Calculated properties

| Formula | Space group | Method | Remark | Result |
|---|---|---|---|---|
| LiNiO2 (lithium nickel oxide) | P21/c | DFT-HSE06 | - | largest atomic moment 0.86 μB; magnetisation 0.00 T; lead of parallel spins over the best other order -1 meV per magnetic atom |
| NaFe2O3 | P-3m1 | r2SCAN+rVV10 | - | largest atomic moment 3.54 μB; magnetisation 0.00 T; size of the spin polarisation at Fermi level 0.0 % |
| MgZnMn3Ti3O12 | R3 | DFT-r2SCAN | the magnetic order is undecided | largest atomic moment 4.03 μB; magnetisation 0.17 T; lead of parallel spins over the best other order -38.9 meV per magnetic atom |
| EuNi4Cu | P6/mmm | DFT-r2SCAN | - | largest atomic moment 6.66 μB; magnetisation 0.71 T; size of the spin polarisation at Fermi level 74 % |
| SrCa3FeO5 | P2/m | r2SCAN+U | - | largest atomic moment 3.45 μB; magnetisation 0.00 T; lead of parallel spins over the best other order -15 meV per magnetic atom |
| K6Mn2Mo5O20 | P1 | r2SCAN+U | - | largest atomic moment 4.24 μB; magnetisation 0.00 T; lead of parallel spins over the best other order -10 meV per magnetic atom |
| ZnNi3Fe2O8 | Cm | DFT-r2SCAN | - | largest atomic moment 3.79 μB; magnetisation 0.33 T; size of the spin polarisation at Fermi level 100 %; lead of parallel spins over the best other order -117.9 meV per magnetic atom |
| Th2Mn2Ge2C | C2/m | DFT-r2SCAN | - | largest atomic moment 2.86 μB; magnetisation 0.00 T; size of the spin polarisation at Fermi level 0.0 %; lead of parallel spins over the best other order -188 meV per magnetic atom |